1. the aqueous reaction H2O + Si(SiH3)2(OSiH3)2 → Si(OH)(SiH3)(OSiH3)2 + SiH4, undissociated molecules at 1 mol/L in pure water, no explicit solvent: ωB97M-V/C-PCM//B3LYP-D4 (remark: checked against only a few measurements) change in Gibbs energy on reaction at 25 °C -132.5 kJ/mol
2. dissociation of adsorbed CH3NH2 into CH3NH* and H* on Al-terminated Al3Ta(110): harmonic transition-state theory on optB88-vdW//rev-vdW-DF2 (remark: the same calculation in rev-vdW-DF2 missed its lab check on barriers) base-10 logarithm of the forward reaction rate constant in s⁻¹ at 200 °C 2.8, base-10 logarithm of the forward reaction rate constant in s⁻¹ at 300 °C 4.7, base-10 logarithm of the forward reaction rate constant in s⁻¹ at 400 °C 6.0, log10 of the fraction of gas-phase collisions with the surface that lead to reaction at 300 °C -2.8
3. hydrogenated amorphous silicon carbon nitride (SiCN:H) with 21 at.% H (model composition Si46N32C26H28), one CO molecule, at the saddle point in the ring of 11 Si, 7 C and 4 N atoms forming one cell's bottleneck, centered 1.87 Å from the closest atom of the undeformed glass, with a closest contact of 2.07 Å between O and H: r2SCAN+rVV10 (remark: the glass is a bond-switching model; for the intact gas, which may also react with the glass) highest harmonic frequency from the guest-only partial Hessian 2130 cm-1, 2nd highest guest harmonic frequency in the frozen-host approximation 290 cm-1, guest harm. vib. freq. (3rd highest, glass fixed) 190 cm-1, 4th highest guest harmonic frequency in the frozen-host approximation 170 cm-1, 5th highest guest harmonic frequency in the frozen-host approximation 80 cm-1
4. gas-phase dissociative ionization e⁻ + SiCl2(SMe2) → SiCl2 + Me2S⁺ + 2 e⁻: CCSD(T)//ωB97X-D3(BJ) (remark: not checked against measurements) 0 K thermochemical threshold energy 9.35 eV
5. Mo3Si (space group Pm-3n), random distribution of Mo on the Si sublattice, Si-site fraction 12%, overall site fraction 3.1/100: GGA-PBEsol typical nearest-neighbour Si–Si separation 4.20 Å, typical separation of Si from its nearest Mo neighbour 2.70 Å, typical nearest-neighbour Mo–Mo separation 2.43 Å
6. TiCl2 on the Al-terminated (110) surface of Al3Ti: rev-vdW-DF2 (remark: this method missed its lab check) formation energy, ΔE_form, using solid Ti, HCl gas and H2 gas as references -3.61 eV
7. free-standing (100) film of 4 cation layers cut from body-centred tetragonal (P42/mnm) AlN, indices based on a 5.3 × 5.3 × 3.1 Å unit cell, bare surfaces: r2SCAN on r2SCAN+rVV10 geometries (remark: not checked against measurements) γ_surf (mean of both faces) 1.8 J/m², energy relative to bulk wurtzite (P63mc) 510.1 meV per cation, energy of the crystal that it was cut from relative to the bulk wurtzite (P63mc) phase 63.7 meV per cation, size of the vacuum-level shift from one face to the other 0.00 eV
8. monoclinic ZrO2 (space group P21/c), H interstitial defect (H_i), charge 0, spin 1/2, about C1 symmetry, nucleus: H with 1 O at 0.98 Å and 1 Zr at 2.36 Å, part of the defect, 2.36 Å from the atom with the most spin: HSE (remark: this charge is never the stable one) A_iso(¹H) 6.27 MHz, ¹H dipolar hyperfine coupling T (A∥ = a_iso + 2T) 2.46 MHz, Voronoi spin population of the atom 0.011 electrons, s-projected spin magnetization within the atom's PAW sphere 0.001 electrons
9. wurtzite InN (space group P63mc), Mg atom occupying an In lattice site (MgIn): HSE (remark: an unsure finite-size correction; may be too deep; this method missed its lab check) acceptor ionization energy (0/-1) 0.14 eV, (0/-1) defect level below the bottom of the conduction band 0.54 eV [measured: InN (P63mc): defect level above the valence band 61 meV (for Mg, acceptor, approximate, low temperature, partially carrier-compensated layers, photoluminescence), defect level above the valence band 0.06 eV (for Mg, acceptor)]
10. Cl-covered Si(001)-2×1, reaction PH3(g) + Cl* → PH2* + HCl(g) (exchange with a surface group; the two bonds swap partners) at a surface Si atom, 2.36 nm² cell: r2SCAN+rVV10 (remark: not checked against measurements; includes a rearrangement after desorption) product desorption energy -0.25 eV
11. elementary step SiH(CH3)3* + * → SiH(CH3)2* + CH3* on Co(0001): harmonic transition-state theory on RPBE//rev-vdW-DF2 (remark: it probably has a faster way to split) log10 of the site-normalized backward rate constant in s⁻¹ at unit coverages, 300 °C -8.5, log10 of the fraction of gas-phase collisions with the surface that lead to reaction at 300 °C -24.1
12. reaction SiIN(CH3)2* → SiN(CH3)2* + I* on Si-terminated ZrSi2(021) (axes c < a < b): rev-vdW-DF2 (remark: not checked against measurements) surface reaction energy ΔE, each adsorbate in its own cell -0.92 eV
13. zircon-type ZrSiO4, interstitial Na (Na_i) diffusion, path: the lowest for long-range travel along one line, charge +1: HSE (remark: not checked against measurements) lowest eigenvalue of the saddle-point elastic dipole tensor relative to the orientation-averaged ground state (positive for lattice expansion) -1.4 eV, middle eigenvalue of ΔP = P_saddle − ⟨P_ground state⟩, with ⟨ ⟩ the average over orientations (positive for lattice expansion) 1.1 eV, highest principal value of the activation elastic dipole tensor (saddle point minus orientation-averaged ground state, positive for expansion) 2.1 eV
14. cyclo[CH2CH2CH2CHCH]* -> cyclo[CH2CH2CHCHCH]* + H* on Si-terminated TaSi2(10-12): r2SCAN+rVV10//rev-vdW-DF2 (remark: not checked against measurements) surface reaction energy ΔE, each adsorbate in its own cell -0.08 eV
15. uncovered (110) face of molybdenum, O atom (in C4O4W; bonded to C, and to 3 Mo of the surface) of the adsorbed product of the step W(CO)5* → W(CO)4* + CO* (earlier: W(CO)6 dissociates at its bond to CO), adsorbate coverage of 0.89 per nm²: RPBE ΔSCF on r2SCAN+rVV10 geometries (remark: its lab check passed, but had no case like this; the product may have lower forms) binding energy E_b of the oxygen 1s level with respect to the Fermi energy after calibration to one experimental line 531.83 eV
16. β-Si3N4(0001) slab carrying 6.0 OH and 6.0 NH surface groups per nm², reaction O-H* + HfCl4 → O-HfCl3* + HCl at a full inhibitor layer of bis(dimethylamino)dimethylsilane (bound by SiMe2(NMe2)2 + H* → SiC4H12N* + C2H7N; 2.0 per nm²), surface cell area 1.50 nm²: r2SCAN+rVV10 (remark: not checked against measurements; the slab has a lower form) E_TS − E(separated reactants) 0.56 eV, reaction barrier from the adsorbed state 1.40 eV, ΔE‡ shift of the TS level by the inhibitor (inhibited − uninhibited, best site on each) 0.47 eV, final-state energy with products adsorbed, relative to reactants at infinite separation 0.49 eV, reaction energy including product desorption, relative to the separated reactants 0.58 eV
17. Re (space group P63/mmc), H trapped at a vacancy, H next to 3 Re: PBEsol on rescaled r2SCAN geometries E_b of interstitial H to the vacancy (no ZPE, E_b > 0 for attraction) 0.41 eV, zero-point-corrected vacancy binding energy E_bind of interstitial H (ZPE from r2SCAN, positive when binding is favorable) 0.37 eV
18. H2S adsorbed on bare TaC(100), coverage 0.78 per nm², intact: r2SCAN+rVV10 shortest bond length between an S atom of the adsorbate and an Ta atom of the surface 2.70 Å, largest change in S-H bond length on adsorption 0.008 Å
19. 5-layer stack of GaS in AbbA BccB AbbA BccB AbbA stacking, registry given bottom first, anions in caps: rev-vdW-DF2 with spin-orbit coupling (remark: not checked against measurements) V_2 − V_1 (mean electrostatic potential at each layer's atoms, layers numbered from the bottom) -9.6 mV, V_3 − V_2 (mean electrostatic potential at each layer's atoms, layers numbered from the bottom) 16.1 mV, V_4 − V_3 (mean electrostatic potential at each layer's atoms, layers numbered from the bottom) -16.1 mV, V_5 − V_4 (mean electrostatic potential at each layer's atoms, layers numbered from the bottom) 9.6 mV
20. amorphous Al2O3 with 7.2 OH per nm², reaction O-H* + MoCl5 → O-MoCl4* + HCl at a full inhibitor layer of hexanethiol (bound by HexSH + OH* → C6H13S* + H2O; 4.5 per nm²), less one molecule per cell,, 1.11 nm² cell, gas at 10 Pa: transition-state theory on rev-vdW-DF2//r2SCAN+rVV10 (remark: not checked against measurements; one patch of a glass that a learned potential made; the slab has a lower form; with estimated vibrations) common logarithm of the net per-site reaction rate in s⁻¹ at 250 °C, competition from other reactions ignored -10.5, common logarithm of the net per-site reaction rate in s⁻¹ at 400 °C, competition from other reactions ignored -8.7, common logarithm of the net per-site reaction rate in s⁻¹ at 550 °C, competition from other reactions ignored -7.5
21. uncovered (111) face of rhodium, O atom (bonded to 2 O, and to Rh of the surface) of intact adsorbed O3, adsorbate coverage of 1.01 per nm²: r2SCAN ΔSCF on r2SCAN+rVV10 geometries (remark: not checked against measurements; at best metastable, as a reacted form is lower) core-level O 1s binding-energy shift (relative to O bonded to 2 O in gaseous O3, after adding the adsorbate-free surface's work function) -9.20 eV, initial-state part of the O 1s shift (relative to O bonded to 2 O in gaseous O3, after adding the adsorbate-free surface's work function) -3.74 eV, final-state (screening) part of the O 1s shift (relative to O bonded to 2 O in gaseous O3, after adding the adsorbate-free surface's work function) -5.46 eV
22. NiSi2 (space group Fm-3m), glide on (111) with slip vector 1/2[1-10], slip between atomic layers separated by 1.55 Å: PBEsol on r2SCAN geometries (remark: not checked against measurements) unstable stacking-fault energy, relaxed only along the normal 1105 mJ/m²
23. one palladium atom on free-standing monolayer 1H-MoS2 with a vacancy of one molybdenum and three of its sulfur neighbours (cut from the upper face): RPBE on r2SCAN+rVV10 geometries (remark: not checked against measurements; assumes that the spin changes freely; leaving the opening costs more) permeation barrier through the sheet from the upper side, relative to the adsorption site where the atom lands 0.76 eV, through-sheet diffusion barrier from below, starting at the landing site 0.04 eV
24. amorphous In-Ga-Zn oxide (In:Ga:Zn = 10:1:1), In atom (bonded to 4 O; to 5 O without the defect; 2.14 Å from the defect) at an O vacancy holding one H (charge -1; as H on metal; the missing O was bonded to 3 In; nearest metals Ga at 1.6 Å, In at 2.1 Å, In at 2.1 Å, In at 2.2 Å and In at 3.9 Å): r²SCAN (remark: such values missed their lab check, which had only other elements; a learned potential made the glass; it may ionize in a larger cell; metals trap two of the electrons, and in HSE06 such forms are almost never as stable as charge +1) C_Q(¹¹⁵In) 206 MHz, η (EFG) 0.83
25. β-ZrF4 (-111) surface, reaction Zr(acac)3* + F* → Zr vacancy + ZrF(acac)3(g) at a top Zr atom (originally bonded to 6 F), 1.80 nm² supercell: r2SCAN+rVV10 (remark: not checked against measurements) desorption energy of the etching product 2.85 eV
26. the gas-phase dissociation GeBr2I2 → GeBrI2 + Br: PBE0-D3(BJ)//ωB97X-D3(BJ) (remark: not checked against measurements) bond dissociation energy at 0 K 2.93 eV
27. the gas-phase dissociation GeH2MeCl → GeH2Cl + CH3: CCSD(T)//ωB97X-D3(BJ) (remark: not checked against measurements) bond dissociation energy at 0 K 3.41 eV
28. gas-phase reaction Sc(acac)3 → Sc(acac)2 + acac, acac: acetylacetonate: PBE0-D3(BJ) (remark: not checked against measurements) reaction enthalpy at 298 K 434.7 kJ/mol, ΔS at 298 K and 1 bar 199 J/(mol K)
29. amorphous InGaZnO4, Ga atom (with a share of the trapped electrons; neighbours O at 1.94, 1.94, 1.96 and 2.03 Å; nearest metal Ga at 2.49 Å; 2.66 Å from the defect) at an O vacancy holding one H (charge -1; as H on metal; the missing O was bonded to 2 Ga and 1 Zn; nearest metals Ga at 1.9 Å, Zn at 2.1 Å, Ga at 2.7 Å, Ga at 3.1 Å and Zn at 3.4 Å): r²SCAN (remark: a learned potential made the glass; it may ionize in a larger cell; metals trap two of the electrons, and in HSE06 such forms are almost never as stable as charge +1) change in s-orbital occupation in the atomic sphere relative to the same atom in the defect-free structure 0.08
30. α-cristobalite SiO2 (101) with silanol number α_OH = 4.9 nm⁻² (single silanols), C atom (in C6H18HfN3; bonded to 2 H, N and C; one of 2 alike) of the adsorbed product of the step O-Hf(NEtMe)3* + NH3 → O-Hf(NH2)(NEtMe)2* + HNEtMe (earlier: Hf(NEtMe)4 binds at O-H and loses NEtMe as HNEtMe), adsorbate coverage of 0.61 per nm²: PBEsol ΔSCF on r2SCAN+rVV10 geometries (remark: not checked against measurements; the product may have lower forms) XPS chemical shift of C 1s vs. C bonded to 2 H, N and C in Hf(NEtMe)4(g) -0.18 eV
31. wurtzite CdSe (space group P63mc), Sb on Cd's site: r2SCAN+rVV10 with HSE06 band edges + a hydrogenic model with r2SCAN's band mass (remark: spin-orbit coupling matters here, and is left out) (+1/0) defect level above the top of the valence band 1.57 eV, donor ionization energy (+1/0) 0.02 eV
32. gas-phase reaction Al(C2H5)2Cl → Al(C2H5) + CH3CH2Cl: optB88-vdW//PBE0-D3(BJ) (remark: not checked against measurements) reaction enthalpy at 298 K 308.8 kJ/mol